Calculated properties

ordered Si$_{0.5}$Ge$_{0.5}$C [P$\bar{4}$m2] by LDA -> calculated E$_g$ 1.63 eV
TiMoN$_2$O$_2$ [C2/m], (001) surface, 6.3 Å film by r2SCAN (remark: doubtful: it includes the strain energy of another functional's geometry) -> surface formation energy 0.69 J/m^2
In3AlGa2P2As4 [C222] by MACE-MPA-0 (machine-learned potential) -> polycrystalline shear modulus in the Voigt-Reuss-Hill approximation 27.65 GPa, aggregate Young's modulus Y (VRH) 72.35 GPa, largest normal-mode wavenumber at the simulation cell's Brillouin-zone center 330.8 cm-1, excess enthalpy over a mechanical mixture of P2 In$_3$Ga$_3$P$_2$As$_4$ and P2 In$_3$Al$_3$P$_2$As$_4$ 4.377 meV/atom, polycrystalline Poisson's ratio ν (Hill average) 0.309, empirical Vickers hardness estimate 4.175 GPa
scheelite-type PbWO$_4$ [I4$_1$/a], (001) surface, 5.8 Å film by LDA -> surface formation energy 0.42 J/m^2
ordered W$_{0.25}$Mo$_{0.75}$SeTe [Imm2], neutral interstitial fluorine, 24-atom cell by r2SCAN+rVV10 (remark: doubtful: the moment doesn't fit the electron count, so bands are partly filled on this k-mesh) -> total magnetic moment per cell 0.556 μ_B, maximum site-projected spin moment 0.352 μ_B
KNa$_2$AsO$_4$ [I$\bar{4}$2m], silicon at the arsenic position, 1 in 4 by PBE+D3(BJ) -> total magnetic moment per cell 1 μ_B, maximum site-projected spin moment 0.265 μ_B
ScB$_2$, thin (11$\bar{2}$0)-oriented layer, about 11 Å thick by PBEsol -> mean density of states in a window of roughly ±0.2 eV centred on E$_F$ 0.378 states/eV per atom
PtCuAl$_4$ [P4/mmm], silver at the copper position, 1 in 4 by SevenNet-l3i5 (machine-learned potential) -> substitutional energy 0.28 eV
Cr$_2$Tl [I4/mmm] by vdW-DF-cx -> mean density of states in a window of roughly ±0.2 eV centred on E$_F$ 0.901 states/eV per atom, ⟨v$_F$⟩ 3.046 10⁵ m/s
Zr2CN [P4/mmm], (110) surface, 11.5 Å film by PBEsol -> total DOS at the Fermi energy 0.234 states/eV per atom
alpha-Ga2O3 [R-3c], (0001) surface, 9.0 Å film by r2SCAN -> calculated E$_g$ 3.50 eV [measured: bulk Ga2O3 (α, corundum, R-3c): band gap = 5.1 eV]
K$_2$NaSb [P6$_3$mc] by r2SCAN -> calculated density 2.377 g/cm3, mean nearest-neighbor separation 3.301 Å, unit-cell edge length a 5.976 Å, lattice parameter c 10.07 Å, average bond length from Na to its 9 closest atoms 3.697 Å, average bond length from K to its 9 closest atoms 3.734 Å